First-principles data

Within transition-state theory on HSE06-D3(BJ)//r²SCAN+rVV10, MoCl5 adsorbed on a full inhibitor layer of 2,2,6,6-tetramethyl-3,5-heptanedione (enol) (bound by Hthd + OH* → C11H19O2* + H2O; 1.4 per nm²), less one molecule per cell, on amorphous SiO2 with 4.1 OH/nm² (cell footprint 1.45 nm², gas pressure set to 10 Pa) (remark: not checked against measurements; one patch of a glass that a learned potential made; the slab has a lower form; with estimated vibrations) is found to have a log10(equilibrium coverage) of the molecularly adsorbed species at 400 °C, as a fraction of sites and with reactions neglected of -4.2.

Within transition-state theory on HSE06-D3(BJ)//r²SCAN+rVV10, methoxo(methyl)bis(methylcyclopentadienyl)hafnium adsorbed on a full inhibitor layer of butanal (bound by butanal → C4H8O*; 0.9 per nm²) on non-crystalline Si3N4 with 4.3 surface NH2 and 4.3 surface NH per square nanometer (cell footprint 1.16 nm², gas pressure set to 10 Pa) (remark: not checked against measurements; one patch of a glass that a learned potential made; the slab has a lower form; with estimated vibrations) is found to have a log10(equilibrium coverage) of the molecularly adsorbed species at 250 °C, as a fraction of sites and with reactions neglected of -4.1.

Mo(CO)6 adsorbed on a full inhibitor layer of pivalic acid (bound by tBuCOOH + OH* → C5H9O2* + H2O; 3.6 per nm²), less one molecule per cell, on amorphous Al2O3 with 7.2 OH/nm² (cell footprint 1.11 nm², gas pressure set to 10 Pa) was studied in transition-state theory on r²SCAN+rVV10 (remark: not checked against measurements; one patch of a glass that a learned potential made; the slab has a lower form; with estimated vibrations), where its log10(equilibrium coverage) of the molecularly adsorbed species at 250 °C, as a fraction of sites and with reactions neglected equals -8.4.

Bis(ethylcyclopentadienyl)ruthenium adsorbed on a full inhibitor layer of isopropanol (bound by iPrOH → C3H7O* + ½ H2; 3.8 per nm²), less one molecule per cell, on clean ruthenium (0001) surface (cell footprint 1.57 nm², gas pressure set to 10 Pa) was studied in transition-state theory on rev-vdW-DF2//r²SCAN+rVV10 (remark: not checked against measurements; with estimated vibrations), where its log10(equilibrium coverage) of the molecularly adsorbed species at 250 °C, as a fraction of sites and with reactions neglected equals -7.2.

Tetrakis(ethylmethylamido)hafnium adsorbed on a full inhibitor layer of (dimethylamino)trimethylsilane (bound by SiMe3(NMe2) → SiC5H14N* + ½ H2; 2.0 per nm²), less one molecule per cell, on clean tungsten (110) surface (cell footprint 1.48 nm², gas pressure set to 10 Pa) was studied in transition-state theory on rev-vdW-DF2//r²SCAN+rVV10 (remark: not checked against measurements; with estimated vibrations), where its log10(equilibrium coverage) of the molecularly adsorbed species at 250 °C, as a fraction of sites and with reactions neglected equals -3.2.